Simulation summary

Task: estimate the r2SCAN result for Ba6Rh2S (space group R-3).
Answer: average Bader volume of Ba 44.8 Å³, average Bader volume of Rh 43.5 Å³ and average Bader volume of S 39.1 Å³

Q: What does r2SCAN give for Rb$_3$Na$_2$ScF$_9$ (space group P$\bar{3}$m1)?
A: The average Bader volume of Rb is 24.7 Å³, the average Bader volume of Na is 7.5 Å³, the average Bader volume of Sc is 7.9 Å³ and the average Bader volume of F is 16.0 Å³.

Task: estimate the r2SCAN result for Ba3IrO5 (space group Immm).
Answer: average Bader volume of Ba 23.6 Å³, average Bader volume of Ir 12.0 Å³ and average Bader volume of O 13.4 Å³

Q: What does r2SCAN give for V5Al2C3 (space group R-3m)?
A: The average Bader volume of V is 9.7 Å³, the average Bader volume of Al is 16.6 Å³ and the average Bader volume of C is 10.4 Å³.

Task: estimate the r2SCAN result for CoRh$_3$Ir$_{12}$ (space group P4/mmm).
Answer: average Bader volume of Co 9.3 Å³, average Bader volume of Rh 12.6 Å³ and average Bader volume of Ir 14.7 Å³

Q: What does r2SCAN give for V$_2$Rh$_3$Pd (space group Cmmm)?
A: The average Bader volume of V is 9.6 Å³, the average Bader volume of Rh is 16.0 Å³ and the average Bader volume of Pd is 14.9 Å³.

Task: estimate the r2SCAN result for Ca$_2$PdSnO$_6$ (space group P2$_1$/c).
Answer: average Bader volume of Ca 11.3 Å³, average Bader volume of Pd 10.9 Å³, average Bader volume of Sn 9.7 Å³ and average Bader volume of O 12.6 Å³

Q: What does r2SCAN+U give for MgVF$_6$ (space group C2)?
A: The average Bader volume of Mg is 4.6 Å³, the average Bader volume of V is 6.4 Å³ and the average Bader volume of F is 13.5 Å³.

Task: estimate the r2SCAN result for PbTiO$_3$ (space group Imma).
Answer: average Bader volume of Pb 18.5 Å³, average Bader volume of Ti 6.8 Å³ and average Bader volume of O 11.9 Å³

Q: What does r2SCAN give for PdCuZn3 (space group Pnma)?
A: The average Bader volume of Pd is 17.2 Å³, the average Bader volume of Cu is 12.8 Å³ and the average Bader volume of Zn is 12.3 Å³.

Q: What does r2SCAN+rVV10 give for C$_{14}$H$_{11}$IN$_2$S (space group P$\bar{1}$)?
A: The average Bader volume of C is 10.5 Å³, the average Bader volume of H is 6.6 Å³, the average Bader volume of N is 12.8 Å³, the average Bader volume of S is 26.1 Å³ and the average Bader volume of I is 44.3 Å³.

Q: What does r2SCAN give for Rh$_2$IrGa$_3$ (space group P4/mmm)?
A: The average Bader volume of Rh is 16.2 Å³, the average Bader volume of Ir is 18.1 Å³ and the average Bader volume of Ga is 10.5 Å³.

Q: What does r2SCAN give for CuTa4Te4Se4 (space group F-43m)?
A: The average Bader volume of Cu is 16.5 Å³, the average Bader volume of Ta is 15.0 Å³, the average Bader volume of Te is 32.3 Å³ and the average Bader volume of Se is 28.5 Å³.

Q: What does r2SCAN give for Sr$_2$Au$_3$In$_4$Bi (space group P$\bar{4}$m2)?
A: The average Bader volume of Sr is 21.3 Å³, the average Bader volume of Au is 30.9 Å³, the average Bader volume of In is 24.4 Å³ and the average Bader volume of Bi is 31.9 Å³.

Q: What does r2SCAN give for Fe$_4$Rh$_5$Au (space group P4/mmm)?
A: The average Bader volume of Fe is 10.2 Å³, the average Bader volume of Rh is 16.2 Å³ and the average Bader volume of Au is 17.9 Å³.

Q: What does r2SCAN give for Ti$_6$FeSb$_2$ (space group P$\bar{6}$2m)?
A: The average Bader volume of Ti is 12.7 Å³, the average Bader volume of Fe is 22.4 Å³ and the average Bader volume of Sb is 29.1 Å³.

Task: estimate the r2SCAN result for La$_2$Pd$_4$Ge$_3$Si (space group P$\bar{4}$m2).
Answer: average Bader volume of La 21.4 Å³, average Bader volume of Pd 20.1 Å³, average Bader volume of Ge 17.6 Å³ and average Bader volume of Si 15.9 Å³

Q: What does r2SCAN give for Y$_2$Pd$_4$AuGe$_3$ (space group P$\bar{4}$m2)?
A: The average Bader volume of Y is 15.8 Å³, the average Bader volume of Pd is 19.9 Å³, the average Bader volume of Au is 21.9 Å³ and the average Bader volume of Ge is 17.5 Å³.

Q: What does r2SCAN+U give for Na2Cr(CO3)(SO4) (space group P21/m)?
A: The average Bader volume of Na is 9.1 Å³, the average Bader volume of Cr is 11.3 Å³, the average Bader volume of C is 3.5 Å³, the average Bader volume of S is 3.6 Å³ and the average Bader volume of O is 16.7 Å³.

Task: estimate the r2SCAN result for SrNi$_4$Ge$_4$ (space group I4/m).
Answer: average Bader volume of Sr 20.0 Å³, average Bader volume of Ni 15.5 Å³ and average Bader volume of Ge 16.7 Å³

Q: What does r2SCAN give for YSc$_2$HfRh$_4$ (space group R$\bar{3}$m)?
A: The average Bader volume of Y is 13.9 Å³, the average Bader volume of Sc is 10.4 Å³, the average Bader volume of Hf is 13.3 Å³ and the average Bader volume of Rh is 23.3 Å³.

Q: What does r2SCAN give for K$_3$CdZn$_2$F$_9$ (space group P$\bar{3}$m1)?
A: The average Bader volume of K is 18.8 Å³, the average Bader volume of Cd is 13.4 Å³, the average Bader volume of Zn is 8.3 Å³ and the average Bader volume of F is 14.3 Å³.

Task: estimate the r2SCAN result for CdZnS$_2$ (space group Cm).
Answer: average Bader volume of Cd 20.1 Å³, average Bader volume of Zn 13.5 Å³ and average Bader volume of S 27.8 Å³

Q: What does r2SCAN give for La$_2$MgZrO$_6$ (space group P2$_1$/c)?
A: The average Bader volume of La is 18.1 Å³, the average Bader volume of Mg is 4.6 Å³, the average Bader volume of Zr is 9.7 Å³ and the average Bader volume of O is 13.7 Å³.